Calculated properties

excess Cd atom dissolved in fluorosilicate glass (SiOF) at 7% F, charge state +2, averaged over the lowest-energy site in each cell / r²SCAN (remark: this method missed its lab check; the glass is a bond-switching model) / distance from Cd to its nearest atom: 2.23 Å
cadmium interstitial in methylated silica glass (SiCOH) with two methyls per three silicon atoms, charge state +2, averaged over the lowest-energy site in each cell / r²SCAN (remark: this method missed its lab check; the glass is a bond-switching model) / distance from Cd to its nearest atom: 2.25 Å